Calculated properties

EAM (force field) run on Co3PtNi3 [P63/m, No. 176], (0001)-oriented surface, 10.2 Å film finished: surface energy σ = 2.1 J m⁻²
LDA run on BeTlBr3 [C2/m, No. 12], (0 0 1)-oriented surface, 16.3 Å film finished: ionisation energy = 6.6 eV
LDA run on CrNi4 [I4/m, No. 87], (0 0 1)-oriented surface, 5.2 Å film finished: surface energy σ = 3.5 J m⁻²
r2SCAN+D3(BJ) run on VSnSSe3 [Pm, No. 6], 2D sheet, 2 layers finished: average distance from each atom to its closest neighbor = 2.498 Å, geometric thickness (center to center of the outermost atoms) = 9.026 Å, mean spacing of neighbouring layers = 5.975 Å
PBEsol run on ordered Ba0.5Sr0.5SeO3 [R-3, No. 148], neutral hydrogen at an interstitial site, 30-atom cell (remark: doubtful: differences from other cells or methods may come from unequal k-meshes, smearings or other settings) finished: largest atomic spin magnetic moment = 0.158 μB
r2SCAN run on Ta6Co12AsP11 [P31m, No. 157] finished: unit cell dimension a = 6.237 Å, lattice constant c = 11.66 Å
LDA run on Sr3As2 [Immm, No. 71], (0 1 0)-oriented surface, 11.9 Å film finished: E_vac − E_CBM = 2.1 eV
r2SCAN run on TiTaWRu [P4mm, No. 99], neutral vacant titanium site, 32-atom cell, from the pure elements finished: formation enthalpy = 4.8 eV